DFT results

When an As_Ga center in beta-gallium sesquioxide (octahedral Ga site, neutral charge state, defect concentration 1 × 10²⁰ cm⁻³) is calculated with PBEsol (partly with r²SCAN force constants) + T-matrix and Boltzmann transport (remark: the same calculation in r2SCAN missed its lab check), the mean phonon-defect scattering rate from the force-constant change alone (1.5 THz) is 1.0 ns⁻¹, the mean phonon-defect scattering rate from the force-constant change alone (2 THz) is 4.6 ns⁻¹, the mean phonon-defect scattering rate from the force-constant change alone (3 THz) is 36 ns⁻¹, the mean phonon-defect scattering rate from the force-constant change alone (4 THz) is 48 ns⁻¹ and the mean phonon-defect scattering rate from the force-constant change alone (6 THz) is 39 ns⁻¹.

When a Ta_Si center in 3C-carborundum (space group F-43m) (N_defect = 1e20 cm^-3, charge state +1, free-carrier scattering omitted) is calculated with r²SCAN + T-matrix and Boltzmann transport (remark: this method missed its lab check on dopants that give free carriers; the defect's scattering is probably a little low), the mean phonon-defect scattering rate from the force-constant change alone (2 THz) is 0.15 ns⁻¹, the mean phonon-defect scattering rate from the force-constant change alone (3 THz) is 0.80 ns⁻¹, the mean phonon-defect scattering rate from the force-constant change alone (4 THz) is 2.7 ns⁻¹, the mean phonon-defect scattering rate from the force-constant change alone (6 THz) is 18 ns⁻¹, the mean phonon-defect scattering rate from the force-constant change alone (8 THz) is 71 ns⁻¹ and the mean phonon-defect scattering rate from the force-constant change alone (12 THz) is 28 ns⁻¹.